PBEsol gives ordered PbZr₀.₅Ti₀.₅O₃ (I4mm) an a of 5.669 Å, a unit-cell edge length c of 8.297 Å, a theoretical density of 8.090 g/cm^3, an average nearest-neighbor distance of 2.051 Å and a shortest Pb nearest-neighbor distance of 2.545 Å. PBEsol gives CdZn3O4 (P3m1) (+0.75% biaxial strain in the (0001) plane) an a of 3.318 Å, a unit-cell edge length c of 10.80 Å, a theoretical density of 6.005 g/cm^3, an average nearest-neighbor distance of 1.989 Å, a minimum first-shell distance around Cd of 2.145 Å and a longest Cd–neighbour distance in the first coordination sphere of 2.206 Å. PBE gives ordered Sn₀.₂₅Si₀.₂₅Ge₀.₅ (Cm) an a of 21.72 Å, a unit-cell edge length b of 4.175 Å, a unit-cell edge length c of 7.253 Å, a theoretical density of 4.700 g/cm^3 and an average nearest-neighbor distance of 2.489 Å. PBE+D3(BJ) gives Hf1 S3 Se1 Sn1 (Cm) an a of 13.21 Å, a unit-cell edge length b of 3.664 Å, a unit-cell edge length c of 6.444 Å, a theoretical density of 5.669 g/cm^3, an average nearest-neighbor distance of 2.570 Å and an angle between the a and c axes of the conventional cell of 117.5 °. PBEsol predicts that ZnGeN2 (P3m1) (+1.5% biaxial strain in the (0001) plane) has an a of 3.220 Å, a unit-cell edge length c of 5.251 Å, a theoretical density of 5.848 g/cm^3, an average nearest-neighbor distance of 1.885 Å, a longest N–neighbour distance in the first coordination sphere of 2.079 Å and an ε_⊥ (normal to the (0001) plane) of -0.720 %. PBEsol gives HfCo6Ge6 (P6/mmm) (-2% uniaxial strain along [11-20]) an a of 4.973 Å, a unit-cell edge length c of 7.717 Å, a theoretical density of 9.848 g/cm^3, an average nearest-neighbor distance of 2.424 Å, a minimum first-shell distance around Ge of 2.389 Å and a longest Ge–neighbour distance in the first coordination sphere of 2.622 Å. PBE+D3(BJ) gives ordered Ge₀.₅Si₀.₅S₂ (P-4m2) an a of 3.416 Å, a unit-cell edge length c of 10.94 Å, a theoretical density of 2.980 g/cm^3 and an average nearest-neighbor distance of 2.202 Å. PBE+D3(BJ) gives ordered ZrW₀.₅Mo₀.₅S₄ (P3m1) (under uniaxial strain of -0.75% in the [1-100] direction) an a of 3.318 Å, a unit-cell edge length c of 24.14 Å, a theoretical density of 5.159 g/cm^3, an average nearest-neighbor distance of 2.479 Å, a minimum first-shell distance around S of 2.436 Å and a longest S–neighbour distance in the first coordination sphere of 2.527 Å. PBE predicts that Hf1 Si4 Ta1 Ti2 (Pmm2) (P = 6 GPa) has an a of 3.626 Å, a unit-cell edge length b of 7.504 Å, a unit-cell edge length c of 4.444 Å, a theoretical density of 7.792 g/cm^3, an average nearest-neighbor distance of 2.583 Å and a minimum first-shell distance around Ti of 2.548 Å. PBE+D3(BJ) gives Hf1 Se1 Te1 (P3m1) (P = 2 GPa) an a of 3.736 Å, a unit-cell edge length c of 6.224 Å, a theoretical density of 8.499 g/cm^3, an average nearest-neighbor distance of 2.717 Å and a mean distance d_avg of the 6 nearest atoms from the Hf site of 2.753 Å. rev-vdW-DF2 gives Ge2SSe (Pmc21) (+1.5% biaxial strain in the (001) plane) an a of 3.843 Å, a unit-cell edge length b of 4.417 Å, a unit-cell edge length c of 10.71 Å, a theoretical density of 4.683 g/cm^3, an average nearest-neighbor distance of 2.492 Å and a minimum first-shell distance around S of 2.432 Å. PBE gives Si1 Ti1 (Cmmm) (under uniaxial strain of +1% in the [001] direction) an a of 3.630 Å, a unit-cell edge length b of 4.196 Å, a unit-cell edge length c of 3.839 Å, a theoretical density of 4.313 g/cm^3, an average nearest-neighbor distance of 2.642 Å and a minimum first-shell distance around Si of 2.642 Å. When unstrained Si1 Ti1 (orthorhombic, Pnma) is measured, the density is 4.34 g/cm³ (printed as specific gravity). PBEsol predicts that Lu2AsPO8 (I-4m2) has an a of 6.843 Å, a unit-cell edge length c of 6.054 Å, a theoretical density of 6.840 g/cm^3, an average nearest-neighbor distance of 1.727 Å, a minimum first-shell distance around Lu of 2.181 Å and a longest Lu–neighbour distance in the first coordination sphere of 2.374 Å. r²SCAN+D3(BJ) gives Bi1 Cl1 Te1 (P6₃mc) an a of 4.262 Å, a unit-cell edge length c of 12.64 Å, a theoretical density of 6.215 g/cm^3, an average nearest-neighbor distance of 2.987 Å, a minimum first-shell distance around Bi of 2.973 Å and a longest Bi–neighbour distance in the first coordination sphere of 3.013 Å. Experiment gives Bi1 Cl1 Te1 (P63mc) a = 4.241 Å. r2SCAN gives Hg1 Mg1 O3 Sn1 (Pmm2) (P = 12 GPa) an a of 3.195 Å, a unit-cell edge length b of 14.57 Å, a unit-cell edge length c of 3.231 Å, a theoretical density of 8.646 g/cm^3 and an average nearest-neighbor distance of 2.088 Å. PBE+D3(BJ) gives Janus SnSSe (P3m1) (under biaxial strain of -1.6% in the (0001) plane) an a of 3.694 Å, a unit-cell edge length c of 5.996 Å, a theoretical density of 5.385 g/cm^3, an average nearest-neighbor distance of 2.626 Å, a minimum first-shell distance around Se of 2.685 Å and a longest Se–neighbour distance in the first coordination sphere of 2.685 Å.